Simulation summary

At the r2SCAN+rVV10 level, AuCoCu2P2 (No. 31) (remark: doubtful: it includes the strain energy of another functional's geometry) shows an enthalpy of formation of -0.01 eV atom⁻¹.
According to CHGNet 0.3.0 (machine-learned potential), Ca3O4V (No. 221) has an incompressibility of 121 GPa.
According to DFT (PBEsol), Mg14NaNb (No. 187) has an a of 6.341 Å, a c-axis length of 10.16 Å, a mass per unit volume of 2.142 g/cm3, an average nearest-neighbor distance of 3.065 Å, a shortest Nb–neighbor distance in the first coordination shell of 3.013 Å and a longest Nb–X distance (X = first-shell neighbor) of 3.170 Å.
According to GFN1-xTB (tight binding), Ga2InAlP4 (P3m1) (P3m1 order with 30% unlike pairs) has an energy per atom referenced to the P3m1-ordered phase with 40% unlike pairs of -7.553 meV per atom.